DFT results

Q: What does r2SCAN + spin-orbit coupling give for monoclinic BaReO4F (space group C2/m, no. 12)?
A: The SOC-induced valence-band spin splitting is 0.00 meV, the valence-band spin-splitting strength αv is 0.00 eV Å, the conduction band spin-splitting energy is 0.00 meV and the spin-splitting parameter α of the conduction band is 0.00 eV Å.

Task: estimate the r2SCAN + spin-orbit coupling result for Hg2GeS4 (space group I-42m).
Answer: SOC-induced valence-band spin splitting 2 meV, conduction band spin-splitting energy 0.00 meV and spin-splitting parameter α of the conduction band 0.12 eV Å

Task: estimate the r2SCAN + spin-orbit coupling result for orthorhombic LiP4N7 (space group Pmn21, no. 31).
Answer: SOC-induced valence-band spin splitting 0.00 meV and conduction band spin-splitting energy 4 meV

Q: What does r2SCAN + spin-orbit coupling give for K4SrSi3O9 (space group Ama2)?
A: The SOC-induced valence-band spin splitting is 1 meV and the conduction band spin-splitting energy is 0.00 meV.

Q: What does r2SCAN + spin-orbit coupling give for monoclinic Bi4MgS7 (space group Cm, no. 8)?
A: The SOC-induced valence-band spin splitting is 0.00 meV, the valence-band spin-splitting strength αv is 0.10 eV Å, the conduction band spin-splitting energy is 82 meV and the spin-splitting parameter α of the conduction band is 0.82 eV Å.

Task: estimate the r2SCAN + spin-orbit coupling result for cubic ordered Mg0.125Cd0.875Te (space group F-43m, no. 216).
Answer: SOC-induced valence-band spin splitting 0.00 meV and conduction band spin-splitting energy 0.00 meV

Task: estimate the r2SCAN + spin-orbit coupling result for cubic perovskite RbHgF3.
Answer: SOC-induced valence-band spin splitting 0.00 meV, valence-band spin-splitting strength αv 0.00 eV Å, conduction band spin-splitting energy 0.00 meV and spin-splitting parameter α of the conduction band 0.00 eV Å

Task: estimate the r2SCAN + spin-orbit coupling result for orthorhombic CsTl2Sn2Cl7 (space group Imm2, no. 44).
Answer: SOC-induced valence-band spin splitting 30 meV and conduction band spin-splitting energy 61 meV